DFT results

Q: What does r2SCAN+rVV10 give for W/Mo(211) (single adatom) (remark: the adatom is metastable, as it's lower once it enters or rearranges the surface; the slab's magnetism may be an artefact)?
A: The d_min(adatom–Mo) at the lowest-energy adsorption site is 2.39 Å, the vertical adatom height in the most favourable adsorption site, referenced to the clean surface's outermost atom is 1.08 Å, the Bader charge at the most stable site is -0.29 e and the size of the adatom's Hirshfeld spin moment at its lowest-energy binding site is 0.01 μB.